We ran r²SCAN+rVV10 on NaMnSb [P4/nmm] and found that its electron band mass is 1.17 m_e.
We ran r2SCAN on AgP8I [P-1] and found that its electron band mass is 0.44 m_e.